First-principles data

compound  space group  functional  calculated E_gap [eV]
C20H18  C2, #5  HSE06+D3  3.93